Relaxed structures from a DFT study of an O vacancy near the interface of amorphous HfO2 on amorphous Al2O3

They can include metastable forms and reference structures, such as a clean host or a free molecule. Learned potentials proposed many of the starting structures, and made any amorphous part.

A periodic cell (Al104Hf80O315, charge +2), relaxed in HSE06:
499
Lattice="11 11 0 -11 11 0 0 0 23.3476" pbc="T T T"
Al -3.235 5.683 0.001
Al 3.324 18.12 0.015
O 0.736 4.499 0.112
O 0.747 15.492 0.143
Hf 0.057 6.528 0.233
Hf 0.061 17.529 0.159
Hf 1.133 20.434 0.284
Hf 1.158 9.475 0.405
Hf -6.344 13.234 0.392
O -1.371 3.076 0.514
O 3.873 5.387 0.496
O 7.101 7.222 0.484
O -8.659 11.125 0.521
Hf 4.673 13.241 0.456
O -1.337 14.063 0.51
O 3.769 16.412 0.529
O -3.926 7.201 0.61
O 2.38 11.132 0.567
Hf -2.847 12.831 0.796
Hf 8.134 12.806 0.798
Hf -2.938 8.855 1.028
Hf 8.053 8.868 1.033
Hf -6.53 9.97 0.962
Hf 4.464 9.988 1.026
O -0.931 19.207 1.029
O -1.001 8.159 1.156
O 1.68 18.543 1.205
O 1.484 7.612 1.445
O -6.617 7.786 1.35
O 4.409 7.756 1.408
O -2.444 10.947 1.41
O 8.532 10.93 1.393
O -3.494 15.944 1.524
O 0.859 1.869 1.631
O -3.516 4.961 1.624
O -4.709 9.771 1.705
O 6.3 9.756 1.709
O 0.954 12.929 1.68
Hf 5.458 5.748 1.851
Hf -5.648 5.765 1.858
O -6.504 12.049 1.965
O 4.342 12.055 2.006
O -5.953 14.649 1.974
O 5.046 14.705 1.987
Hf 0.037 3.735 2.111
O -0.732 5.678 2.075
Hf 0.075 14.774 2.107
O -0.748 16.79 2.074
O 0.811 20.737 2.3
O 0.746 9.911 2.352
O -7.639 9.885 2.614
O 6.993 12.683 2.605
O 3.333 9.835 2.714
Hf -8.93 11.536 2.698
O -3.901 12.704 2.721
Hf 2.292 11.675 2.763
O 1.697 4.307 2.885
Hf -0.08 8.073 3.043
O 1.68 15.309 3.008
Hf -0.343 19.043 3.026
O 8.515 8.946 3.074
O -2.657 8.956 3.094
Hf 2.889 18.945 3.076
Hf 3.129 7.854 3.239
Hf -3.596 10.767 3.229
O 4.024 6.064 3.287
Hf 7.384 10.768 3.278
Hf -2.615 16.345 3.308
O 3.917 17.242 3.326
O -4.223 17.688 3.262
Hf -2.56 5.274 3.37
O -4.409 6.439 3.52
Hf -5.87 13.409 3.546
O -1.425 14.507 3.495
O -1.443 3.517 3.561
Hf 5.294 13.599 3.707
O 1.247 17.974 3.787
O 1.442 7.006 3.97
O -7.751 12.667 3.994
O -1.54 7.012 4.146
O 3.466 12.804 4.147
O -3.893 14.929 4.078
O 8.952 11.581 4.261
O -1.574 17.95 4.327
O -3.893 3.967 4.36
O -10.015 11.626 4.367
O 1.215 11.877 4.448
Hf 2.66 4.957 4.457
O 6.207 9.614 4.495
O -2.11 11.464 4.476
Hf 2.617 16.067 4.527
O 4.547 15.246 4.641
Hf -3.587 7.955 4.674
O -4.705 9.807 4.668
O -6.525 15.012 4.68
Hf 7.519 7.92 4.833
O 0.03 19.936 4.843
O -7.716 8.541 4.934
O -0.142 9.099 4.859
Hf -2.569 13.44 4.869
Hf 8.415 13.43 5.003
O 3.705 8.178 5.089
O 6.442 12.591 5.206
O -4.721 12.94 5.331
O 1.703 3.423 5.444
Hf -0.258 11.039 5.43
Hf 10.417 10.763 5.493
O 1.859 14.495 5.584
O -3.484 16.94 5.62
Hf -5.175 5.536 5.665
O -3.093 6.056 5.7
O 8.699 9.37 5.723
Hf -8.753 12.431 5.845
O -5.24 7.591 5.861
Hf -4.855 15.296 5.89
Hf -6.355 9.382 6.004
Hf -0.088 18.209 6.015
O -0.782 1.8 6.103
Hf -0.72 7.45 6.12
O -2.453 8.753 6.113
O 4.182 11.243 6.133
Hf 2.628 12.616 6.099
O -0.882 13.03 6.117
O 1.624 17.037 6.123
Hf 4.851 9.345 6.15
O -6.931 11.401 6.159
O -0.778 16.236 6.196
O -0.507 5.425 6.285
O 2.487 5.712 6.41
O 6.556 8.275 6.633
O -3.044 14.481 6.571
O -9.719 10.868 6.717
O -2.71 3.204 6.839
O 1.386 11.006 6.8
O 4.055 16.626 6.83
O 4.265 13.811 6.954
Hf 0.729 15.184 7.097
Hf 0.936 4.232 7.159
Hf 5.675 12.319 7.227
O -6.196 14.247 7.152
O 0.889 8.174 7.301
O -1.081 10.604 7.376
Hf -5.408 12.342 7.354
Hf -2.462 16.342 7.435
O 1.055 19.166 7.418
O -4.518 4.977 7.509
Hf -2.399 5.107 7.486
Hf 7.834 9.725 7.511
O 7.758 11.779 7.457
Hf -3.07 9.914 7.606
O 9.9 10.526 7.564
O -3.247 11.93 7.552
O -1.558 18.268 7.62
O 1.749 2.385 7.739
O -5.092 10.193 7.656
O -7.221 8.733 7.838
O -4.591 16.203 7.759
Hf 2.734 17.945 7.805
Hf 2.525 7.128 7.878
O -1.649 7.164 7.879
O 3.715 8.778 7.914
O 5.815 10.342 7.868
O 1.498 13.415 7.861
Hf -1.516 1.742 8.017
Hf -1.459 12.77 8.113
O -0.771 3.785 8.333
O -0.995 14.817 8.326
Hf 0.661 9.997 8.408
Hf 4.815 15.203 8.436
Hf 0.695 20.956 8.398
O 1.472 16.418 8.494
O 1.327 5.601 8.606
O -7.018 11.878 8.736
O 3.853 11.94 8.771
O 5.984 13.522 8.86
Hf -5.901 15.213 8.933
O -4.898 13.386 9.112
O 4.111 6.041 9.316
O 0.115 0.879 9.351
O 8.354 9.251 9.375
O -2.587 9.382 9.41
O -0.068 11.773 9.383
O 4.113 16.991 9.357
O -2.475 5.456 9.497
Hf -6.691 9.954 9.455
Hf 4.298 10.079 9.491
O -2.466 16.615 9.469
O 3.206 3.652 9.61
Hf -8.733 12.736 9.631
O -8.795 10.397 9.747
Hf 2.206 12.784 9.689
O 3.213 14.611 9.65
O 2.113 10.424 9.769
Hf -1.554 18.465 9.828
O -2.038 2.205 9.948
Hf -1.53 7.37 9.899
O 0.029 8.704 9.92
O 0.036 19.734 9.949
O 2.3 7.44 10.044
O -5.189 8.487 10.024
O -2.065 13.236 9.989
O 2.273 18.367 9.987
O 5.762 8.566 10.062
Hf 2.193 5.291 10.377
Hf 2.181 16.288 10.381
Hf -1.347 4.044 10.506
O -5.18 10.942 10.518
O 5.841 11.068 10.526
O 0.82 14.761 10.542
Hf -1.404 15.128 10.515
O 0.869 3.763 10.559
Hf 5.508 13.06 10.806
O 5.61 15.11 10.798
Hf -6.425 7.181 10.947
Hf 4.501 7.293 10.936
O -0.41 6.067 11.017
Hf -5.364 12.877 10.997
O -5.412 15.018 10.952
O -0.424 17.089 10.984
Hf -3.737 9.635 11.098
Hf 7.256 9.688 11.057
Hf -0.765 0.88 11.278
O -7.318 9.004 11.279
O 3.641 9.106 11.321
Hf -0.858 11.91 11.346
O -7.286 12.62 11.268
O 3.648 12.627 11.303
Hf 1.528 8.987 11.432
Hf 1.562 19.94 11.407
O -2.606 7.89 11.488
O -2.571 18.92 11.485
O 1.315 1.46 11.603
O 1.231 12.466 11.625
O 8.296 11.325 11.734
O -2.808 11.36 11.791
O -2.705 4.461 12.017
Al -4.435 4.792 12.049
O 3.234 5.995 12.041
O 6.147 6.572 12.032
O -2.771 15.494 12.009
O 3.236 16.984 12.047
O -0.794 2.728 12.112
O -4.81 6.544 12.051
O -0.066 10.148 12.122
O -0.856 13.788 12.127
Al -4.489 15.841 12.143
O 0.006 21.15 12.107
Al 0.908 3.18 12.246
Al 0.851 14.209 12.249
O 6.441 13.115 12.63
Al -8.244 12.233 12.748
Al -0.24 17.315 12.747
Al -0.225 6.291 12.777
Al 2.703 12.245 12.771
O -4.527 13.123 12.805
O 1.133 18.486 12.84
O 1.124 7.486 12.852
Al -3.472 7.351 13.003
O -4.098 9.114 13.031
O 6.88 9.132 12.987
Al -3.478 18.387 12.961
O 0.699 4.799 13.086
O 0.683 15.828 13.073
O -8.86 10.474 13.221
O 2.097 10.464 13.219
Al 8.112 12.362 13.281
O 2.256 2.917 13.394
Al -2.903 12.366 13.389
O 2.207 13.934 13.384
O -1.909 17.35 13.549
O -1.901 6.35 13.559
O -6.725 11.644 13.626
Al 2.746 6.625 13.664
O 4.204 11.677 13.67
O -1.18 11.784 13.665
O 9.823 11.758 13.664
Al 2.753 17.625 13.662
O -4.387 4.633 13.837
Al -10.67 10.699 13.874
Al 0.313 10.692 13.888
O -4.396 15.639 13.898
Al -2.604 4.561 13.96
O -7.452 8.214 14.01
O 3.548 8.21 13.995
Al -2.608 15.58 13.988
Al 5.613 12.58 14.135
O -2.372 2.826 14.262
Al -7.413 10.034 14.267
Al 3.573 10.034 14.263
Al -5.382 12.54 14.265
O -2.364 13.846 14.315
O 4.371 5.883 14.494
O 7.006 11.507 14.471
O 4.385 16.891 14.487
O -3.975 11.476 14.58
Al 1.518 4.101 14.69
O 6.767 7.333 14.724
Al -4.157 9.706 14.702
Al 6.834 9.746 14.651
Al 1.528 15.103 14.692
O -4.237 7.327 14.756
O 0.856 1.216 14.888
Al -0.796 2.128 14.896
O 0.857 12.208 14.892
Al -0.777 13.145 14.923
Al -6.1 7.547 15.037
Al 4.911 7.556 15.018
O 1.936 5.851 15.094
Al -5.62 15.63 15.148
Al 5.41 15.634 15.107
O 1.958 16.843 15.088
O -0.2 9.652 15.22
O -0.18 20.652 15.204
O -0.184 3.835 15.323
O -5.823 9.512 15.303
O 5.178 9.524 15.271
O 5.231 13.834 15.344
O -0.168 14.841 15.323
O -5.797 13.825 15.412
O 8.219 9.201 15.612
O -2.772 9.175 15.656
O -2.58 5.216 15.793
O 3.036 10.783 15.786
O -7.914 10.852 15.77
O -2.575 16.221 15.801
Al -2.793 7.301 15.91
Al -2.794 18.323 15.882
O 2.378 3.213 16.006
Al 2.186 12.334 16.046
Al -8.825 12.363 16.044
O 2.393 14.188 15.997
O -1.02 7.084 16.216
O -1.022 18.093 16.196
Al 9.322 10.427 16.338
O -1.367 12.22 16.312
O 9.629 12.224 16.306
Al -0.77 5.188 16.444
Al -1.677 10.42 16.365
Al -0.766 16.201 16.434
Al 0.049 8.464 16.51
Al 0.053 19.466 16.491
O -6.688 7.354 16.695
O 4.336 7.372 16.68
Al 2.232 6.257 16.83
Al 2.26 17.254 16.825
O -5.159 15.894 16.89
O 5.843 15.889 16.867
Al -6.651 10.325 16.999
Al 4.344 10.311 16.99
Al 5.498 13.419 17.115
O 1.619 18.924 17.141
O 1.615 7.926 17.172
Al -5.506 13.423 17.177
Al -3.374 4.665 17.323
O -5.696 11.746 17.326
O 5.275 11.751 17.273
O 7.238 13.858 17.342
Al -3.372 15.676 17.332
O 0.695 5.514 17.387
O -3.761 13.863 17.371
O 0.709 16.508 17.357
O -3.646 7.154 17.495
Al 8.497 12.661 17.548
O -3.631 18.16 17.479
O -0.646 9.706 17.639
O -2.982 10.984 17.613
O 8.012 10.983 17.603
Al -2.499 12.663 17.556
O -0.658 20.704 17.618
Al 2.51 3.399 17.793
Al -5.386 7.626 17.825
Al 5.633 7.64 17.81
O 2.468 12.538 17.752
O -8.548 12.559 17.753
Al 2.534 14.378 17.785
O -1.438 4.377 17.933
O 3.167 5.195 17.907
O -1.423 15.372 17.928
O 3.179 16.174 17.906
O -5.472 9.348 18.024
O 5.541 9.36 18.014
O -8.04 10.082 18.184
O 2.979 10.06 18.223
Al 4.874 4.998 18.442
O -6.63 14.178 18.405
O 4.403 14.167 18.396
Al 4.895 15.979 18.438
Al 2.117 8.659 18.708
Al -4.121 10.249 18.689
Al 6.891 10.247 18.697
Al 2.126 19.666 18.667
O 1.158 14.536 18.945
O 1.148 3.56 18.97
Al 0.142 16.035 19.024
O -1.891 2.055 19.123
O -3.403 5.119 19.067
Al 0.12 5.06 19.063
O -1.87 13.041 19.127
O -3.385 16.122 19.076
O -5.692 6.574 19.176
O 5.32 6.594 19.165
Al -0.311 10.376 19.242
Al -8.338 11.511 19.241
Al -0.323 21.378 19.221
Al -2.99 6.954 19.266
Al 2.678 11.501 19.253
Al -2.974 17.963 19.253
O -1.265 6.851 19.511
O 7.662 8.848 19.49
O -3.337 8.854 19.485
O -10.16 11.63 19.549
O -1.253 17.847 19.479
Al -2.211 3.831 19.577
O 0.855 11.623 19.565
Al -2.191 14.823 19.572
O 0.676 19.989 19.639
O 0.663 8.978 19.681
O 3.041 18.907 19.939
O 3.023 7.915 20.001
O 1.122 17.224 19.968
O 1.093 6.226 20.061
O -4.301 11.416 20.092
O 6.686 11.422 20.085
Al 0.975 2.3 20.19
Al 0.999 13.3 20.193
O -5.679 15.435 20.242
O -8.271 12.995 20.287
O 2.751 12.99 20.274
O 5.348 15.425 20.268
O -1.553 10.78 20.399
O 9.431 10.789 20.372
Al -7.057 14.227 20.386
Al 3.981 14.201 20.375
Al 0.026 18.547 20.401
O -0.775 4.225 20.548
Al -0.007 7.556 20.471
O -7.258 10.629 20.528
Al -2.735 12.267 20.52
Al 8.244 12.28 20.513
O -0.742 15.196 20.538
O 3.741 10.637 20.58
Al 2.674 6.312 20.841
O -3.178 14.02 20.843
Al 2.698 17.288 20.772
Al 5.754 6.072 20.936
O 7.815 14.034 20.857
Al -5.272 6.077 20.974
O -3.741 6.978 20.985
O -3.712 17.968 20.977
Al -7.042 8.874 21.134
O 2.985 15.512 21.128
O 2.968 4.542 21.172
Al -3.765 8.716 21.179
Al 7.241 8.704 21.191
Al 3.966 8.899 21.167
Al -5.745 11.283 21.216
Al 5.269 11.293 21.257
O -5.962 13.244 21.409
O 5.054 13.228 21.427
O -5.355 9.361 21.496
O 5.659 9.37 21.505
Al -4.633 14.459 21.617
Al 6.366 14.473 21.645
O -6.681 6.947 21.711
O 4.372 6.96 21.706
O 0.435 2.395 21.894
O 0.48 13.391 21.911
Al -1.468 10.627 22.144
Al 9.504 10.635 22.118
O 0.115 19.063 22.11
O 0.084 8.065 22.187
Al -0.655 3.855 22.34
O -2.514 12.024 22.308
O 8.45 12.019 22.292
Al -0.628 14.833 22.332
O -4.606 5.08 22.408
O -2.617 9.293 22.401
O 8.391 9.291 22.394
O -4.585 16.06 22.351
O 1.955 17.321 22.433
O 2.014 6.391 22.56
O -1.543 16.495 22.711
O -1.573 5.519 22.756
O -7.904 8.925 22.785
Al 2.52 4.545 22.946
O 3.146 8.907 22.872
O 0.071 10.925 22.901
Al 2.516 15.532 22.894
O 0.049 21.925 22.856
O -5.916 11.36 22.979
O 5.114 11.36 23.039
O 2.814 13.771 23.247
Al 1.285 1.516 23.252
Al 3.505 7.098 23.333
Al 1.323 12.524 23.291
O -4.407 13.683 23.295
O 6.59 13.707 23.309
O -8.223 13.769 23.255
Al -3.219 16.706 23.255

A periodic cell (Al104Hf80O315, charge +1, net moment 1 μB), relaxed in HSE06:
499
Lattice="11 11 0 -11 11 0 0 0 23.3476" pbc="T T T"
Al -3.243 5.692 0.003
Al 3.314 18.128 0.019
O 0.728 4.509 0.111
O 0.74 15.497 0.149
Hf 0.054 17.532 0.162
Hf 0.039 6.538 0.253
Hf 1.13 20.439 0.288
Hf 1.164 9.496 0.387
Hf -6.343 13.247 0.402
O -1.377 3.073 0.507
O 3.873 5.386 0.497
O 7.108 7.23 0.49
O -8.663 11.13 0.519
O 2.376 11.153 0.541
Hf 4.667 13.236 0.456
O -1.346 14.069 0.512
O 3.762 16.422 0.531
O -3.955 7.203 0.615
Hf -2.854 12.826 0.791
Hf 8.127 12.808 0.798
Hf -2.974 8.874 1.047
Hf 8.057 8.874 1.039
Hf -6.529 9.985 0.97
Hf 4.459 9.987 1.032
O -0.931 19.209 1.036
O -1.062 8.137 1.154
O 1.679 18.548 1.199
O 1.434 7.651 1.439
O -6.622 7.795 1.351
O 4.391 7.752 1.417
O -2.46 10.945 1.408
O 8.529 10.934 1.394
O -3.513 15.952 1.549
O 0.856 1.874 1.633
O -3.535 4.958 1.62
O 6.295 9.756 1.713
O 0.943 12.945 1.671
O -4.726 9.781 1.75
Hf 5.426 5.741 1.888
Hf -5.641 5.774 1.85
O -6.507 12.047 1.959
O 4.332 12.043 2
O -5.965 14.647 1.982
O 5.036 14.702 1.98
Hf 0.017 3.733 2.114
O -0.79 5.639 2.054
Hf 0.038 14.779 2.121
O -0.756 16.792 2.077
O 0.701 9.977 2.316
O 0.804 20.739 2.299
O -7.648 9.89 2.612
O 6.983 12.682 2.598
O 3.281 9.834 2.682
Hf -8.938 11.534 2.701
O -3.903 12.722 2.657
Hf 2.275 11.69 2.752
O 1.666 4.348 2.88
Hf -0.151 8.18 3.039
O 1.651 15.302 3.02
Hf -0.33 19.028 3.031
O -2.635 8.994 3.113
O 8.501 8.95 3.08
Hf 2.904 18.948 3.076
Hf 3.063 7.862 3.249
O 3.979 6.072 3.308
Hf -3.602 10.807 3.277
Hf 7.369 10.772 3.283
Hf -2.64 16.338 3.34
O 3.922 17.241 3.325
O -4.26 17.677 3.3
Hf -2.564 5.274 3.367
O -4.408 6.449 3.507
O -1.477 14.525 3.508
O -1.456 3.504 3.564
Hf -5.844 13.378 3.559
Hf 5.295 13.612 3.707
O 1.27 17.964 3.765
O 1.337 7.123 3.954
O -7.741 12.627 3.995
O -1.554 7.02 4.142
O 3.47 12.8 4.143
O -3.978 14.943 4.125
O -3.913 3.953 4.347
O 8.943 11.574 4.271
O -1.57 17.949 4.317
O -10.02 11.614 4.369
O 1.211 11.903 4.442
Hf 2.671 4.898 4.463
O 6.2 9.615 4.503
O -2.086 11.496 4.463
Hf 2.599 16.083 4.52
O 4.53 15.247 4.638
Hf -3.567 7.947 4.683
O -4.69 9.766 4.678
O -6.553 14.94 4.673
Hf 7.518 7.936 4.837
O 0.037 19.923 4.848
O -7.699 8.545 4.933
O -0.183 9.155 4.871
Hf -2.643 13.463 4.923
Hf 8.406 13.427 5.007
O 3.622 8.255 5.081
O 6.439 12.579 5.199
O -4.649 12.664 5.202
O 1.698 3.362 5.424
Hf -0.265 11.084 5.435
Hf 10.419 10.758 5.496
O 1.867 14.505 5.591
O -3.424 16.985 5.643
Hf -5.189 5.536 5.661
O -3.118 6.029 5.682
O 8.719 9.356 5.739
Hf -8.736 12.403 5.85
O -5.233 7.579 5.873
Hf -4.968 15.552 5.889
Hf -6.333 9.376 6.008
Hf -0.12 18.212 6.047
O -0.784 1.803 6.108
Hf -0.648 7.43 6.101
O -2.43 8.714 6.136
O 4.189 11.237 6.14
Hf 2.639 12.621 6.09
O -0.906 13.056 6.143
O 1.609 17.051 6.124
O -0.579 5.378 6.245
Hf 4.838 9.328 6.166
O -6.915 11.396 6.175
O -0.779 16.228 6.199
O 2.207 5.739 6.264
O 6.569 8.294 6.642
O -3.147 14.513 6.569
O -9.72 10.855 6.716
O -2.725 3.198 6.843
O 1.405 11.025 6.794
O 4.039 16.625 6.832
O 4.265 13.806 6.952
Hf 0.893 4.216 7.104
O -6.108 14.264 7.099
Hf 0.728 15.187 7.097
Hf 5.675 12.311 7.225
O 0.951 8.154 7.274
Hf -5.352 12.354 7.313
O -1.045 10.59 7.388
O 1.053 19.172 7.429
O -4.532 4.977 7.507
Hf -2.409 5.111 7.471
Hf 7.836 9.723 7.521
O 7.755 11.775 7.453
Hf -2.461 16.304 7.463
Hf -3.043 9.912 7.595
O 9.901 10.531 7.57
O -3.201 11.932 7.551
O -1.545 18.258 7.648
O 1.767 2.385 7.733
O -5.064 10.199 7.651
Hf 2.63 7.051 7.802
O -7.208 8.731 7.841
Hf 2.732 17.95 7.803
O -1.576 7.13 7.863
O 3.703 8.791 7.922
O 5.815 10.341 7.882
O 1.485 13.416 7.867
O -4.52 16.238 7.858
Hf -1.525 1.742 8.019
Hf -1.404 12.743 8.138
O -0.784 3.789 8.337
O -0.996 14.805 8.332
Hf 0.722 9.947 8.372
Hf 4.809 15.199 8.436
Hf 0.695 20.963 8.406
O 1.464 16.426 8.499
O 1.411 5.545 8.556
O -6.985 11.893 8.732
O 3.858 11.938 8.779
O 5.982 13.519 8.858
Hf -5.867 15.216 8.911
O -4.876 13.379 9.094
O 0.114 0.884 9.35
O 4.127 6.031 9.328
O 8.364 9.248 9.383
O -2.586 9.349 9.396
Hf -6.677 9.969 9.446
O -0.027 11.747 9.396
O 4.108 16.987 9.357
O -2.484 5.465 9.491
Hf 4.305 10.071 9.496
O -2.422 16.608 9.5
O 3.242 3.632 9.621
Hf -8.712 12.745 9.619
O 3.205 14.608 9.649
O -8.783 10.408 9.738
Hf 2.205 12.768 9.686
O 2.132 10.406 9.772
Hf -1.536 18.459 9.837
O -2.043 2.205 9.95
Hf -1.524 7.368 9.883
O 0.04 8.697 9.904
O 2.315 7.42 10.03
O -5.187 8.488 10.022
O -2.029 13.218 10.006
O 2.287 18.374 9.998
O 0.05 19.739 9.959
O 5.769 8.562 10.07
Hf 2.223 5.284 10.355
Hf 2.179 16.288 10.382
Hf -1.346 4.051 10.494
O -5.161 10.941 10.519
O 5.849 11.065 10.536
Hf -1.382 15.118 10.526
O 0.877 3.774 10.554
O 0.822 14.755 10.55
Hf 5.511 13.056 10.802
O 5.608 15.106 10.797
Hf -6.433 7.191 10.939
Hf 4.507 7.284 10.94
O -5.386 15.018 10.939
O -0.413 6.066 11.01
Hf -5.364 12.88 10.973
O -0.389 17.089 10.993
Hf -3.726 9.626 11.091
Hf 7.265 9.683 11.061
Hf -0.758 0.886 11.271
O -7.312 9.019 11.279
O 3.646 9.092 11.33
O -7.277 12.604 11.271
O 3.655 12.625 11.305
Hf 1.536 8.964 11.411
Hf -0.833 11.895 11.35
Hf 1.572 19.947 11.412
O -2.598 7.885 11.486
O -2.557 18.918 11.495
O 1.321 1.466 11.598
O 1.245 12.46 11.632
O 8.305 11.322 11.736
O -2.784 11.339 11.789
O -2.707 4.463 12.011
Al -4.438 4.795 12.042
O 3.242 5.987 12.045
O -4.814 6.546 12.047
O 6.161 6.566 12.035
O -2.751 15.485 12.021
O 3.237 16.984 12.048
O -0.791 2.734 12.103
O -0.05 10.131 12.124
O -0.839 13.774 12.149
Al -4.471 15.837 12.136
O 0.012 21.157 12.109
Al 0.913 3.186 12.238
Al 0.864 14.202 12.257
O 6.448 13.114 12.629
Al -8.242 12.235 12.745
Al -0.223 6.287 12.769
Al 2.714 12.238 12.774
O -4.518 13.107 12.785
Al -0.226 17.314 12.755
O 1.13 7.477 12.85
O 1.142 18.492 12.85
Al -3.471 7.348 12.995
O -4.096 9.11 13.025
O 6.886 9.129 12.992
Al -3.469 18.383 12.964
O 0.69 4.795 13.094
O 0.696 15.825 13.08
O -8.856 10.475 13.222
O 2.107 10.464 13.227
Al 8.119 12.364 13.277
O 2.257 2.919 13.392
Al -2.893 12.354 13.378
O 2.219 13.928 13.392
O -1.9 6.348 13.558
O -6.727 11.648 13.636
O -1.898 17.346 13.555
Al 2.747 6.622 13.661
O 4.215 11.672 13.672
O -1.174 11.767 13.671
O 9.827 11.763 13.668
Al 2.755 17.625 13.662
O -4.386 4.634 13.832
Al -10.668 10.702 13.873
Al 0.325 10.681 13.888
O -4.389 15.63 13.894
Al -2.604 4.563 13.95
O -7.449 8.215 14.01
O 3.551 8.207 14.002
Al -2.599 15.57 13.986
Al 5.621 12.581 14.132
O -2.367 2.83 14.259
Al -7.409 10.036 14.267
Al 3.578 10.03 14.265
Al -5.372 12.54 14.251
O -2.364 13.833 14.316
O 4.377 5.88 14.498
O 7.014 11.51 14.473
O 4.387 16.891 14.488
O -3.97 11.472 14.573
Al 1.519 4.099 14.688
O 6.772 7.326 14.726
Al -4.154 9.702 14.696
Al 6.838 9.748 14.651
Al 1.533 15.102 14.694
O -4.236 7.327 14.754
O 0.859 1.217 14.89
Al -0.793 2.131 14.897
O 0.861 12.204 14.894
Al -0.774 13.136 14.918
Al -6.098 7.548 15.036
Al 4.915 7.551 15.019
O 1.941 5.849 15.095
Al -5.612 15.626 15.143
Al 5.413 15.635 15.103
O 1.961 16.843 15.091
O -0.192 9.647 15.224
O -0.179 20.655 15.205
O -0.179 3.831 15.333
O -5.82 9.512 15.301
O 5.184 9.522 15.274
O 5.234 13.835 15.341
O -0.167 14.837 15.322
O -5.786 13.821 15.406
O 8.222 9.201 15.612
O -2.769 9.173 15.652
O -2.58 5.216 15.79
O -7.917 10.845 15.772
O 3.042 10.783 15.788
O -2.571 16.215 15.801
Al -2.792 7.299 15.906
Al -2.792 18.322 15.881
O 2.384 3.212 16.004
Al 2.188 12.333 16.048
Al -8.82 12.362 16.042
O 2.395 14.188 16.002
O -1.02 7.083 16.216
O -1.021 18.093 16.198
Al 9.324 10.43 16.336
O -1.362 12.216 16.314
O 9.631 12.227 16.307
Al -0.77 5.187 16.444
Al -1.673 10.417 16.363
Al -0.765 16.196 16.433
Al 0.051 8.46 16.513
Al 0.052 19.467 16.491
O -6.688 7.355 16.694
O 4.34 7.373 16.681
Al 2.232 6.255 16.83
Al 2.259 17.254 16.828
O -5.155 15.891 16.888
O 5.841 15.889 16.867
Al -6.651 10.324 16.999
Al 4.346 10.311 16.992
Al 5.497 13.422 17.113
O 1.617 18.925 17.143
O 1.617 7.924 17.175
Al -5.503 13.421 17.173
Al -3.375 4.668 17.321
O -5.698 11.746 17.325
O 5.273 11.755 17.27
O 7.237 13.86 17.34
Al -3.369 15.67 17.33
O 0.694 5.517 17.389
O -3.757 13.858 17.373
O 0.708 16.507 17.357
O -3.647 7.153 17.492
Al 8.496 12.664 17.547
O -3.629 18.165 17.478
O -0.647 9.702 17.641
O -2.982 10.981 17.612
O 8.011 10.986 17.599
Al -2.493 12.659 17.556
O -0.658 20.707 17.617
Al 2.513 3.398 17.792
Al -5.386 7.626 17.824
Al 5.636 7.642 17.81
O 2.463 12.537 17.755
O -8.548 12.559 17.752
Al 2.531 14.378 17.789
O -1.44 4.38 17.933
O 3.167 5.195 17.905
O -1.423 15.368 17.927
O 3.177 16.175 17.909
O -5.474 9.348 18.022
O 5.544 9.362 18.018
O -8.041 10.083 18.187
O 2.978 10.059 18.224
Al 4.876 4.999 18.44
O -6.628 14.179 18.4
O 4.4 14.167 18.394
Al 4.893 15.979 18.439
Al 2.117 8.658 18.711
Al -4.122 10.248 18.688
Al 6.895 10.249 18.698
Al 2.123 19.668 18.668
O 1.152 14.538 18.946
O 1.148 3.562 18.966
Al 0.136 16.04 19.026
O -1.893 2.058 19.122
O -3.406 5.121 19.066
Al 0.12 5.062 19.064
O -1.862 13.037 19.127
O -3.385 16.123 19.072
O -5.694 6.575 19.175
O 5.321 6.595 19.161
Al -0.314 10.372 19.246
Al -8.339 11.514 19.242
Al -2.971 17.965 19.249
Al -0.324 21.382 19.222
Al -2.993 6.955 19.268
Al 2.675 11.501 19.255
O -1.268 6.853 19.513
O -3.345 8.851 19.486
O 7.676 8.855 19.486
O -10.162 11.634 19.549
O -1.248 17.842 19.471
Al -2.213 3.834 19.576
O 0.851 11.621 19.567
Al -2.193 14.821 19.571
O 0.672 19.991 19.64
O 0.662 8.975 19.683
O 3.039 18.912 19.94
O 3.023 7.915 20.003
O 1.123 17.227 19.966
O 1.09 6.228 20.066
O -4.307 11.416 20.086
O 6.686 11.426 20.08
Al 0.972 2.306 20.192
Al 0.993 13.3 20.192
O -5.685 15.439 20.24
O -8.274 13.002 20.284
O 2.746 12.993 20.273
O 5.342 15.426 20.267
O -1.562 10.768 20.396
O 9.431 10.795 20.372
Al -7.061 14.233 20.39
Al 3.975 14.204 20.38
Al 0.024 18.547 20.402
O -0.775 4.224 20.545
Al -0.013 7.556 20.479
O -7.262 10.636 20.53
Al -2.739 12.262 20.515
Al 8.242 12.285 20.512
O -0.75 15.204 20.541
O 3.74 10.64 20.577
O -3.189 14.015 20.829
Al 2.696 17.292 20.775
Al 5.759 6.075 20.933
Al 2.67 6.316 20.85
O 7.81 14.038 20.854
Al -5.279 6.078 20.976
O -3.747 6.978 20.986
O -3.712 17.975 20.964
Al -7.048 8.88 21.137
O 2.981 15.515 21.13
O 2.963 4.546 21.177
Al -3.773 8.715 21.182
Al 7.248 8.708 21.187
Al 3.97 8.901 21.164
Al -5.747 11.29 21.217
Al 5.27 11.293 21.255
O -5.965 13.247 21.405
O 5.051 13.227 21.423
O -5.362 9.364 21.493
O 5.663 9.373 21.488
Al -4.633 14.461 21.616
Al 6.362 14.474 21.647
O -6.687 6.95 21.711
O 4.377 6.961 21.704
O 0.434 2.401 21.895
O 0.474 13.401 21.907
Al -1.483 10.618 22.145
Al 9.501 10.639 22.119
O 0.104 19.062 22.108
O 0.074 8.07 22.191
Al -0.66 3.866 22.342
O -2.523 12.021 22.297
O 8.444 12.021 22.29
Al -0.634 14.841 22.338
O -4.574 16.065 22.341
O -4.611 5.081 22.407
O -2.639 9.293 22.411
O 8.391 9.295 22.394
O 1.948 17.325 22.431
O 2.016 6.402 22.57
O -1.585 5.524 22.746
O -1.554 16.497 22.721
O -7.91 8.93 22.784
O 3.156 8.912 22.867
O 0.06 10.928 22.884
Al 2.51 15.54 22.9
O 0.045 21.928 22.855
Al 2.512 4.551 22.953
O -5.907 11.366 22.981
O 5.115 11.354 23.036
O 2.812 13.78 23.245
Al 1.285 1.524 23.255
O 2.775 2.775 23.258
Al 3.517 7.099 23.33
Al 1.318 12.542 23.287
O -4.409 13.695 23.287
O 6.582 13.705 23.305
Al -3.228 16.701 23.281
